r²SCAN gives a neutral Al-on-Ru antisite (site 1 of 2) in Ru3RhAl4 [I4/mmm] (40-atom cell) a density of states within about 0.4 eV of the Fermi energy of 0.474 states/eV per atom.
TPSS predicts that A15 W has a density of states within about 0.4 eV of the Fermi energy of 0.403 states/eV per atom.
LDA predicts that L12 Pt3Sn [Pm-3m, #221] has a density of states within about 0.4 eV of the Fermi energy of 0.345 states/eV per atom.
LDA predicts that Cd7ZnO8 [P4/mmm] (remark: doubtful: the average over energy may be far from the value at the Fermi level itself, and can even change the other way) has a density of states within about 0.4 eV of the Fermi energy of 0.227 states/eV per atom.